Calculations on Hf₃Pt (space group Pm-3n) with sX-LDA yield a D(E) averaged from about 0.2 eV below to about 0.2 eV above EF of 0.835 states/eV per atom.
With r2SCAN+D3(BJ), we obtain for C₁₅H₁₀O₂ (space group P-1) (at 2 GPa) (remark: without LO-TO splitting) a top zone-centre optical mode of 3250 cm⁻¹.